## rutile MnF2 (space group P42/mnm)
DFT-PBEsol results
remark: the highest polar mode's
TO phonon at Γ: 347 cm⁻¹

## 2H-tungsten(IV) selenide
HSE06+D3 results
remark: the highest polar mode's
TO phonon at Γ: 325 cm⁻¹

## KCl (muriate of potash)
r2SCANh results
TO phonon at Γ: 145 cm⁻¹
measured: zone-centre TO phonon = 144 cm⁻¹ (298 K, infrared absorption)

## NdVO4 (neodymium orthovanadate) (space group I41/amd)
revPBE results
remark: the highest polar mode's
TO phonon at Γ: 765 cm⁻¹